Computed values

Task: estimate the r2SCAN meta-GGA result for hexagonal Ti₄Ga₃ (P6/mmm, no. 191).
Answer: avg. Bader charge (Ti) 0.71 e and avg. Bader charge (Ga) -0.94 e

Q: What does r2SCAN meta-GGA give for cubic ScCoNiGa (F-43m, no. 216)?
A: The theoretical Eg is 0.00 eV.

Q: What does r2SCAN+rVV10 give for monoclinic Cu₂CdSnTe₃S (Cm, no. 8)?
A: The effective hole mass along a direction tilted 14° from the normal to the b–c plane is 0.24 m₀, the hole effective mass at 14° from the c axis is 0.83 m₀ and the hole effective mass along b is 2.0 m₀.

Task: estimate the r2SCAN meta-GGA result for orthorhombic Y₂AgGe (Amm2, no. 38).
Answer: shear modulus 44.5 GPa, elastic modulus (E) 112 GPa, Poisson ratio (ν) 0.26, mass density 6.16 g/cc, bulk modulus (K) 76.0 GPa and universal anisotropy index A^U 0.37